DFT results

We ran r2SCAN+rVV10 on P63/mmc MnAs(10-11) on P-3m1 HfS2(0001) and found that its shortest distance across the interface is 2.38 Å and its interfacial dipole is -1.73 eV.

We ran r2SCAN+rVV10 on the Sb(0001)/Ag2BaSnSe4(010) interface and found that its shortest distance across the interface is 3.29 Å and its interfacial dipole is -0.28 eV.

We ran r2SCAN+rVV10 on the Co2Si(101)/InSe(0001) (P-6m2) interface and found that its shortest distance across the interface is 2.22 Å and its interfacial dipole is -0.04 eV.

We ran r2SCAN+rVV10 on the CoPt(101)/Mg2Si(111) interface and found that its shortest distance across the interface is 2.47 Å and its interfacial dipole is 2.27 eV.